First-principles data

HSE06 gives a random mixed crystal of GaTe₁₋ₓSₓ (x = 0.114) in P6₃/mmc a theoretical band gap with spin-orbit coupling of 1.00 eV, a theoretical least direct gap of 1.47 eV and a theoretical gap bowing of -0.26 eV. HSE06 predicts that a random alloy of BaZr0.762Ti0.238O3 in Pm-3m has a theoretical band gap with spin-orbit coupling of 4.25 eV, a theoretical least direct gap of 4.54 eV and a theoretical gap bowing of 0.37 eV. HSE06 gives a random mixed crystal of BaZr₀.₂Si₀.₈(PO₄)₂ in C2/m a theoretical band gap with spin-orbit coupling of 6.31 eV. HSE06 predicts that a random mixed crystal of InₓAl₁₋ₓAs (x = 0.489) in F4̄3m has a theoretical band gap with spin-orbit coupling of 1.50 eV and a theoretical gap bowing of 0.46 eV. HSE06 predicts that a random alloy of AgAl0.5Ga0.5Se2 in I-42d has a theoretical band gap with spin-orbit coupling of 1.78 eV and a theoretical gap bowing of 0.19 eV. HSE06 predicts that a random alloy of ScV0.75P0.25O4 in I41/amd has a theoretical band gap with spin-orbit coupling of 4.35 eV and a theoretical gap bowing of 2.79 eV. HSE06 predicts that a random mixed crystal of GaSe₁₋ₓSₓ (x = 0.104) in P6₃/mmc has a theoretical band gap with spin-orbit coupling of 1.94 eV and a theoretical gap bowing of 0.14 eV. HSE06 gives a random mixed crystal of SrₓBa₁₋ₓTiO₃ (x = 0.905) in Pm3̄m a theoretical band gap with spin-orbit coupling of 3.53 eV, a theoretical least direct gap of 3.99 eV and a theoretical gap bowing of -2.53 eV. r²SCAN predicts that Gd₈Sn₃O₈ in C2/m has a theoretical band gap with spin-orbit coupling of 0.00 eV. HSE06 gives a random mixed crystal of MgSi(P₁₋ₓAsₓ)₂ (x = 0.75) in I4̄2d a theoretical band gap with spin-orbit coupling of 1.79 eV and a theoretical gap bowing of 0.19 eV. HSE06 gives a random mixed crystal of (YₓIn₁₋ₓ)₂O₃ (x = 0.375) in Ia3̄ a theoretical band gap with spin-orbit coupling of 3.53 eV. HSE06 predicts that a random alloy of CdTe0.886S0.114 in F-43m has a theoretical band gap with spin-orbit coupling of 1.28 eV, a theoretical gap bowing of 1.14 eV and a bowing with spin-orbit coupling of 1.20 eV. HSE06 gives a random mixed crystal of LuₓSc₁₋ₓVO₄ (x = 0.75) in I4₁/amd a theoretical band gap with spin-orbit coupling of 4.38 eV and a theoretical gap bowing of 0.10 eV. HSE06 gives a random alloy of WTe0.733Se1.267 in P63/mmc a theoretical band gap with spin-orbit coupling of 1.35 eV, a theoretical least direct gap of 1.80 eV and a theoretical gap bowing of -0.01 eV. HSE06 gives a random mixed crystal of Sr₂Mg₀.₇₅Ca₀.₂₅WO₆ in I4/m (remark: The cell didn't keep the structure that is given, since the atoms of one kind of site moved 0.30 Å together, so its values are those of a distorted form) a theoretical band gap with spin-orbit coupling of 4.51 eV and a theoretical least direct gap of 4.57 eV. HSE06 predicts that a random alloy of Ca4Bi1.467Sb0.533O in I4/mmm has a theoretical band gap with spin-orbit coupling of 1.00 eV, a theoretical least direct gap of 1.76 eV, a theoretical gap bowing of 0.00 eV and a bowing with spin-orbit coupling of 0.11 eV. HSE06 predicts that a random alloy of MgTa1.286Bi0.714O6 in P42/mnm has a theoretical band gap with spin-orbit coupling of 2.68 eV. HSE06 gives a random mixed crystal of Ca₂Ge₀.₈₇₅Si₀.₁₂₅O₄ in Pnma a theoretical band gap with spin-orbit coupling of 5.47 eV, a theoretical least direct gap of 5.67 eV and a theoretical gap bowing of 0.46 eV. HSE06 gives a random alloy of GaAs0.964N0.036 in F-43m a theoretical band gap with spin-orbit coupling of 0.98 eV, a theoretical gap bowing of 9.65 eV and a bowing with spin-orbit coupling of 9.58 eV. HSE06 gives a random mixed crystal of CuAlₓGa₁₋ₓSe₂ (x = 0.125) in I4̄2d a theoretical band gap with spin-orbit coupling of 1.41 eV and a theoretical gap bowing of 0.25 eV. HSE06 predicts that a random alloy of La0.375Sc0.625VO4 in I41/amd has a theoretical band gap with spin-orbit coupling of 4.25 eV and a theoretical gap bowing of 0.36 eV. HSE06 predicts that a random mixed crystal of ZrₓSn₁₋ₓO₂ (x = 0.95) in P2₁/c has a theoretical band gap with spin-orbit coupling of 5.05 eV and a theoretical least direct gap of 5.12 eV. HSE06 predicts that a random mixed crystal of ZnSn(Sb₁₋ₓAsₓ)₂ (x = 0.625) in I4̄2d has a theoretical band gap with spin-orbit coupling of 0.35 eV and a theoretical gap bowing of 0.85 eV. HSE06 predicts that a random mixed crystal of Pt(Se₁₋ₓSₓ)₂ (x = 0.757) in P3̄m1 has a theoretical band gap with spin-orbit coupling of 0.99 eV and a theoretical least direct gap of 1.53 eV.